diffusion Monte Carlo on cohesion (with LDA's fixed nodes, against r2SCAN) gives Ba2P7I (P21/m) a correction by diffusion Monte Carlo to the cohesive energy of -0.09 eV per atom. diffusion Monte Carlo on cohesion (with LDA's fixed nodes, against r2SCAN) gives AlSbO4 (Cmmm) a correction by diffusion Monte Carlo to the cohesive energy of 0.06 eV per atom. diffusion Monte Carlo on cohesion (with LDA's fixed nodes, against r2SCAN+rVV10) gives Ba2Te3 (P-1) a correction by diffusion Monte Carlo to the cohesive energy of -0.20 eV per atom. diffusion Monte Carlo on cohesion (with LDA's fixed nodes, against r2SCAN) predicts that monoclinic NaSbS2 (C2/c) has a correction by diffusion Monte Carlo to the cohesive energy of 0.02 eV per atom. diffusion Monte Carlo on cohesion (with LDA's fixed nodes, against r2SCAN) gives aphthitalite (K3NaS2O8) a correction by diffusion Monte Carlo to the cohesive energy of -0.06 eV per atom. diffusion Monte Carlo on cohesion (with LDA's fixed nodes, against r2SCAN+rVV10) gives Ca2NCl (R-3m) a correction by diffusion Monte Carlo to the cohesive energy of -0.30 eV per atom. diffusion Monte Carlo on cohesion (with LDA's fixed nodes, against r2SCAN) predicts that Zr3Ca2O8 (C2/m) has a correction by diffusion Monte Carlo to the cohesive energy of 0.03 eV per atom. diffusion Monte Carlo on cohesion (with LDA's fixed nodes, against r2SCAN) gives Al2BeSiN4 (Pmn2_1) a correction by diffusion Monte Carlo to the cohesive energy of 0.00 eV per atom. diffusion Monte Carlo on cohesion (with LDA's fixed nodes, against r2SCAN) predicts that Ca3Si2P4 (P2_1/c) has a correction by diffusion Monte Carlo to the cohesive energy of -0.18 eV per atom. diffusion Monte Carlo on cohesion (with LDA's fixed nodes, against r2SCAN+rVV10) gives 2H-SiC a correction by diffusion Monte Carlo to the cohesive energy of -0.10 eV per atom. diffusion Monte Carlo on cohesion (with LDA's fixed nodes, against r2SCAN) gives ZnCa2N2 (I4/mmm) a correction by diffusion Monte Carlo to the cohesive energy of -0.39 eV per atom. diffusion Monte Carlo on cohesion (with LDA's fixed nodes, against r2SCAN) gives Al2SrSb2O7 (R-3) a correction by diffusion Monte Carlo to the cohesive energy of -0.03 eV per atom.